Calculated properties

When interstitial P in zinc-blende AlAs (space group F-43m) (in the lowest form on its migration path) is calculated with DFT-r2SCAN (remark: not checked against measurements), the lowest principal value of the elastic dipole (positive if it expands the crystal) (charge -1, Fermi level at the valence band top) is 1.7 eV, the middle principal value of the elastic dipole (positive if it expands the crystal) (charge -1, Fermi level at the valence band top) is 11.6 eV and the highest principal value of the elastic dipole (positive if it expands the crystal) (charge -1, Fermi level at the valence band top) is 14.9 eV. We ran DFT-HSE06 on Ni_Al in w-AlN (minimum-energy configuration at every charge state) (remark: not checked against measurements) and found that its lowest principal value of the elastic dipole (positive if it expands the crystal) (charge -2, Fermi level at the valence band top) is -4.2 eV, its middle principal value of the elastic dipole (positive if it expands the crystal) (charge -2, Fermi level at the valence band top) is 15.1 eV and its highest principal value of the elastic dipole (positive if it expands the crystal) (charge -2, Fermi level at the valence band top) is 15.1 eV.